Simulation summary

We ran r2SCAN on Na$_2$CoO$_3$ (Cmcm) and found that its ΔH$_f$ is -1.4 eV/atom. We ran r²SCAN+U on Nd3Fe4O12 (Pm) and found that its ΔH$_f$ is -2.4 eV/atom. We ran PBE on BaCrSe$_2$ (P4/nmm) and found that its ΔH$_f$ is -1.2 eV/atom. We ran r²SCAN+rVV10 on LiAl(OH)4 (P21) and found that its ΔH$_f$ is -1.8 eV/atom. We ran r²SCAN+rVV10 on Ge$_5$As$_2$S$_8$ (Cm) (spin-paired calculation) and found that its ΔH$_f$ is -0.2 eV/atom. When SrAlGeH (P-3m1) is calculated with r²SCANh, the ΔH$_f$ is -0.6 eV/atom. When Yb$_2$Al$_3$Sn$_3$ (Pmmm) is calculated with r2SCAN, the ΔH$_f$ is -0.4 eV/atom. When Mg$_2$NiGe (P6$_3$/mmc) is calculated with r2SCAN, the ΔH$_f$ is -0.1 eV/atom. We ran r²SCAN+U+rVV10 on Rb$_2$NiMnCl$_6$ (P4/mmm) and found that its ΔH$_f$ is -1.7 eV/atom. We ran PBE on Rb$_2$Au$_2$Si (Fd-3m) and found that its ΔH$_f$ is -0.2 eV/atom. When Tb$_2$Ti$_2$O$_5$S$_2$ (I4/mmm) is calculated with r2SCAN, the ΔH$_f$ is -3.2 eV/atom. We ran r2SCAN on magnesium thioindate (MgIn$_2$S$_4$) (Fd-3m) and found that its ΔH$_f$ is -1.0 eV/atom. We ran PBE on L21 Ti$_2$FeAl and found that its ΔH$_f$ is -0.3 eV/atom. When cuprous bromide (CuBr) (P6$_4$22) is calculated with rev-vdW-DF2, the ΔH$_f$ is -0.2 eV/atom. When CuBr (sphalerite, F-43m) is measured, the formation enthalpy is -104.6 kJ/mol. When Sr$_2$CoRuO$_6$ (C2/m) is calculated with r2SCAN, the ΔH$_f$ is -2.1 eV/atom. We ran r2SCAN on YRh$_3$Tl$_2$ (P-3m1) and found that its ΔH$_f$ is -0.4 eV/atom. We ran r2SCAN on TiTa$_3$C$_4$ (Pm-3m) and found that its ΔH$_f$ is -0.8 eV/atom. We ran r²SCAN+rVV10 on RbGdS2 (R-3m) and found that its ΔH$_f$ is -2.1 eV/atom. When LuCuGe (P63mc) (no spin) is calculated with r2SCAN, the ΔH$_f$ is -0.7 eV/atom. We ran r2SCAN on AcFe$_2$Si$_2$ (I4/mmm) and found that its ΔH$_f$ is -0.4 eV/atom. We ran r2SCAN on W3IrB3 (Cmcm) and found that its ΔH$_f$ is -0.3 eV/atom. When TlYZr$_2$S$_6$ (P6$_3$/mcm) is calculated with r²SCAN+rVV10, the ΔH$_f$ is -1.7 eV/atom. We ran HSE06 on plutonium(IV) fluoride (PuF$_4$) (P-42$_1$c) and found that its ΔH$_f$ is -3.8 eV/atom. As measured, PuF4 (monoclinic, C2/c) has a formation enthalpy of -1734 kJ/mol. We ran PBE on BaAu$_2$ (P6/mmm) and found that its ΔH$_f$ is -0.8 eV/atom. We ran r2SCAN on Mn$_3$Ni$_5$As$_4$ (Pm) and found that its ΔH$_f$ is -0.3 eV/atom. We ran r2SCAN on Li$_4$OsNbO$_7$ (P1) and found that its ΔH$_f$ is -2.2 eV/atom. We ran r2SCAN on Hf$_2$Ge (I4/mcm) and found that its ΔH$_f$ is -0.7 eV/atom. We ran PBE on Gd$_4$P$_2$Se$_3$ (Immm) and found that its ΔH$_f$ is -1.8 eV/atom. We ran r²SCAN+rVV10 on Ge$_2$As$_2$Te$_5$ (P-3m1) and found that its ΔH$_f$ is 0.0 eV/atom. We ran r²SCANh on Sr$_2$HfZrO$_6$ (Fm-3m) and found that its ΔH$_f$ is -3.6 eV/atom. When Sr2XeO6 (P21/c) is calculated with PBE, the ΔH$_f$ is -1.0 eV/atom. We ran HSE06+D3 on LiCuO2 (R-3m) and found that its ΔH$_f$ is -1.1 eV/atom.